First-principles data

Formula	Symmetry	Functional	Real dielectric function ε1(633 nm)	Imaginary part of the dielectric constant at a wavelength of 633 nm
cubic europium polonide	Fm-3m	r2SCAN+rVV10	7.3	1.8